Simulation summary

Formula & Symmetry & Case & Functional & Remark & Result \\
\hline
Y$_{6}$Pd$_{3}$In$_{22}$Sn$_{2}$ & P2, monoclinic & far configuration & OFR2 & - & mean density of states in a window of roughly ±0.4 eV centred on E$_{F}$ 0.406 states/eV per atom \\
Sc$_{2}$Ga$_{2}$GeO$_{8}$ & C2/m, monoclinic & neutral Sc vacancy defect, 26-atom cell, μ$_{i}$ = μ$_{i}$(pure element) & r2SCAN+rVV10 & - & defect formation enthalpy ΔH$_{f}$ 13.3 eV \\
Nb$_{2}$Cu & - & slab model of the (101) surface, approximately 8 Å thick, with Li on the outermost Cu sites & DFT-r2SCAN & - & mean density of states in a window of roughly ±0.2 eV centred on E$_{F}$ 0.904 states/eV per atom \\
RhAuCuZn & F-43m & (110) surface, 4.3 Å film & DFT-PBEsol & - & WF 4.9 eV \\
BaLa$_{2}$Co & R3m, rhombohedral & Au replacing Co, 1 out of 7 & WC & doubtful: it includes the strain energy of another functional's geometry & substitution energy E$_{sub}$ -1.0 eV \\
Nb$_{2}$Pd$_{2}$SiGe & Pmn2$_{1}$, orthorhombic & - & DFT-r2SCAN & - & ρ$_{calc}$ 8.935 g/cm^3; nearest-neighbor distance averaged over all atoms 2.522 Å; unit-cell parameter a 3.777 Å; b-axis lattice constant 6.518 Å; c-axis length 7.540 Å; average nearest-neighbor distance around Si (CN = 9) 2.601 Å \\
Hf$_{5}$MoSi$_{4}$ & P4/m, tetragonal & - & mBEEF & - & mean density of states in a window of roughly ±0.4 eV centred on E$_{F}$ 0.439 states/eV per atom \\
Rb$_{2}$CdSnTe$_{4}$ (100) & I$\bar{4}$2m, tetragonal & 4.4 Å thin film & DFT-HSE06 & - & calculated smallest valence-to-conduction band gap at the same k-point 2.450 eV \\
V$_{2}$Se$_{3}$ (010) & Cm, monoclinic & 10.3 Å thin film & DFT-PBEsol & - & nearest-neighbor distance averaged over all atoms 2.403 Å; film thickness (nucleus to nucleus) 9.122 Å; min. internuclear distance 2.325 Å \\
Sc$_{3}$RhIn$_{3}$Sn$_{2}$ (10$\bar{1}$0) & P$\bar{6}$2m, hexagonal & 6.3 Å thin film & rev-vdW-DF2 & - & calculated VBM–CBM gap 0.0 eV \\
PdCuSn (001) & I4/mmm, tetragonal & 13.5 Å thin film & optB86b-vdW & doubtful & mean density of states in a window of roughly ±0.2 eV centred on E$_{F}$ 0.564 states/eV per atom \\
Ti$_{2}$IrO$_{5}$ (001) & C2/m, monoclinic & 9.7 Å thin film & DFT-PBEsol & - & surface formation energy 1.4 J m-2 \\
PtCu2Al & F-43m & (110) surface, 8.4 Å film & r2SCAN+SOC & - & WF 4.9 eV \\
wolframite-type MgMoO4 & P2/c & Zr substituting for Mg, 1 in 4 & DFT-PBEsol & - & net spin magnetization integrated over the cell 1.998 μB; max. atomic spin moment m$_{s}$ 0.456 μB \\
ScHfZr$_{6}$ & P$\bar{6}$m2, hexagonal & neutral Zr interstitial, 24-atom cell, μ$_{i}$ = μ$_{i}$(pure element) & OFR2 & doubtful: it includes the strain energy of another functional's geometry & defect formation enthalpy ΔH$_{f}$ 2.7 eV \\
MgVO$_{3}$ (010) & Cmcm, orthorhombic & 5.1 Å thin film & HSE12s & - & calculated VBM–CBM gap 4.4 eV \\
Ga$_{2}$AlSb$_{3}$ (10$\bar{1}$0) & P6$_{3}$mc, hexagonal & 7.5 Å thin film & DFT-PBEsol & - & E$_{vac}$ − E$_{VBM}$ 4.7 eV \\
Ir$_{4}$Ni & R$\bar{3}$m, rhombohedral & Ag replacing Ni, 1 out of 7 & r2SCAN+rVV10 & - & substitution energy E$_{sub}$ 1.0 eV \\
Ta$_{5}$Cr & Cmmm, orthorhombic & - & WC & - & mean density of states in a window of roughly ±0.2 eV centred on E$_{F}$ 1.179 states/eV per atom \\
Tl$_{2}$PdHgCl$_{6}$ (010) & C2/m, monoclinic & 10.2 Å thin film & DFT-r2SCAN & - & E$_{vac}$ − E$_{VBM}$ 6.5 eV \\
Li$_{2}$RaSnSe$_{4}$ & I$\bar{4}$2m, tetragonal & - & DFT-PBEsol & - & harmonic average of the effective mass of holes over crystal directions 0.725 m_0; Hill shear modulus 16.20 GPa; VRH-averaged elastic modulus E 41.92 GPa; C$_{11}$ 59.78 GPa; C$_{12}$ 29.22 GPa; C$_{13}$ 22.78 GPa \\
SrCO3 & Ama2 & (110) surface, 8.0 Å film & DFT-PBEsol & - & calculated VBM–CBM gap 3.9 eV \\
Hf3Zr3CN5 & Pmm2 & neutral N vacancy (site 5 of 5), 24-atom cell & optB88-vdW & - & mean density of states in a window of roughly ±0.4 eV centred on E$_{F}$ 0.290 states/eV per atom \\
SrRhNiSb$_{2}$ (100) & P4/nmm, tetragonal & 4.5 Å thin film & DFT-HSE06 & doubtful: the k-mesh, or the interpolation on it, may be too coarse & WF 3.9 eV \\